formula; symmetry; case; theory; remark; result
L12 Al3Ti; Pm-3m, No. 221; Zn dopant on an Al site (ZnAl), 1 in 24; r²SCAN+rVV10; doubtful: it includes the strain energy of another functional's geometry; substitutional energy -0.11 eV
AgLaCaSe3; Cmcm, No. 63; neutral La vacancy defect (VLa), 36-atom cell, from the pure elements; PET-OMat-S (machine-learned potential); doubtful: the cell's symmetry or starting geometry may have kept it from a lower structure; formation energy E_f 6.96 eV
Pb4MgS4Se; Imm2, No. 44; -; DFT-PBEsol; -; lowest optical phonon frequency at Γ (imaginary shown as negative) -112.5 cm⁻¹
Au2Ba3Ge4; -; (001) film, about 9 Å thick (on the ordered crystal's own axes), with Ca for the outermost Ba; HSE03; -; calculated E_gap 0.00 eV
Y3AsS2(100); Immm, No. 71; 7.9 Å film; r²SCAN+rVV10; -; calculated E_gap 0.00 eV
HfGe2Si3N8; C2/m, No. 12; neutral N vacancy defect (VN) (next to 2 Ge and 2 Si), 56-atom cell; optB88-vdW; -; "calculated widest band gap in the vicinity of the Fermi level 0.860 eV; calculated electronic gap between occupied and empty levels 0.000 eV"
Ni2Cu4Al9; P-3m1; neutral Cu vacancy (next to 8 Al and 3 Cu), 45-atom cell, from the pure elements; MACE-MPA-0 (machine-learned potential); -; formation energy E_f 0.74 eV
SnSi5C2Ge4; P1, No. 1; neutral Si vacancy defect (VSi) (site 3 of 5), 24-atom cell; DFT-PBEsol; doubtful: it relaxed to a cell whose proportions differ from the given one's by over 8%; DOS within ~0.4 eV of E_F 0.228 states/eV per atom
Mg2Ca6Sr; P4/mmm, No. 123; neutral Sr vacancy defect (VSr), 36-atom cell, from the pure elements; DFT-r2SCAN; doubtful; formation energy E_f 2.16 eV
Pd3PtSe8; C2/m, No. 12; neutral interstitial Se (Se_i), 36-atom cell; DFT (LDA); -; DOS within ~0.4 eV of E_F 0.404 states/eV per atom
Co2NiPd2Si10; Immm; -; PET-OMat-S (machine-learned potential); -; volume per atom 14.1 Å³ per atom
In3As2P; Cmc21, No. 36; -; vdW-DF3-opt2; doubtful: it includes the strain energy of another functional's geometry; ΔH_mix relative to InP (P63mc) and InAs (P63mc) 2.398 meV/atom
MnMgP(100); P4/nmm, No. 129; 5.6 Å film; DFT-HSE06; -; calculated E_gap 0.00 eV
CdVI4; C2/m, No. 12; sheet, 1 layer; v2-sregTM; -; total magnetic moment per atom 0.50 μB per atom
TiLaGe(100); P4/nmm, No. 129; 10.3 Å film; DFT-PBEsol; -; work function φ 3.24 eV
Y2Si3Ge3; C2/m, No. 12; -; DFT-r2SCAN; -; volume per atom 19.8 Å³ per atom